Simulation summary

When wurtzite beryllium monoxide ((10$\bar{1}$0) in-plane biaxial strain of +1%) is calculated with DFT-r2SCAN, the lowest optical phonon at the zone centre (negative if imaginary) is 335.8 cm⁻¹, the mean electronic relative permittivity is 2.952 and the long-wavelength refractive index (mean over directions) is 1.718. When unstrained BeO (P63mc) is measured, the electronic permittivity is 2.9 (from n squared). When unstrained BeO (hexagonal, P63mc) is measured, the refractive index is 1.719 (293 K). We ran optB86b-vdW on nickel thiogallate [C2/m, monoclinic] and found that its net magnetic moment is 0.0 μB/atom. When AuNiP [P4/nmm, tetragonal] is calculated with revTPSS, the volume is 14 Å³/atom. When Ba2ScO3Cl [P4/nmm] is calculated with DFT-PBEsol, the bulk modulus is 73 GPa.